First-principles data

We ran r2SCAN with spin–orbit coupling on holes in davidlloydite (Zn₃(AsO₄)₂·4H₂O) (remark: The holes are so heavy that they may hop rather than move in bands, which the calculation assumes) and found that its Seebeck coefficient at 900 K (doping 1e+18 per cm³) is 854 μV/K, its Seebeck coefficient at 900 K (doping 1e+19 per cm³) is 656 μV/K, its Seebeck coefficient at 900 K (doping 1e+20 per cm³) is 458 μV/K and its Seebeck coefficient at 900 K (doping 1e+21 per cm³) is 260 μV/K.
We ran HSE on holes in scheelite-type praseodymium arsenate and found that its Seebeck coefficient at 900 K (doping 1e+18 per cm³) is 892 μV/K, its Seebeck coefficient at 900 K (doping 1e+19 per cm³) is 694 μV/K, its Seebeck coefficient at 900 K (doping 1e+20 per cm³) is 496 μV/K and its Seebeck coefficient at 900 K (doping 1e+21 per cm³) is 299 μV/K.
We ran r2SCAN with spin–orbit coupling on electrons in ZnInAsTe (R3m, rhombohedral) (remark: The undoped crystal's own electrons and holes change the coefficient by 10 μV/K or more up to 10¹⁸ per cm³ at 900 K, and the second set's often at heavier doping and lower temperature too. Those values hang on the gap, and on giving electrons and holes the same relaxation time. r2SCAN usually makes a gap too narrow. HSE06 gives these bands a gap of 0.81 eV) and found that its Seebeck coefficient at 900 K (doping 1e+18 per cm³) is -246 μV/K and its Seebeck coefficient at 900 K (doping 1e+19 per cm³) is -134 μV/K.
When holes in SbB₃O₆ (C2, monoclinic) is calculated with r2SCAN with spin–orbit coupling, the Seebeck coefficient at 900 K (doping 1e+18 per cm³) is 790 μV/K, the Seebeck coefficient at 900 K (doping 1e+19 per cm³) is 592 μV/K, the Seebeck coefficient at 900 K (doping 1e+20 per cm³) is 394 μV/K and the Seebeck coefficient at 900 K (doping 1e+21 per cm³) is 202 μV/K.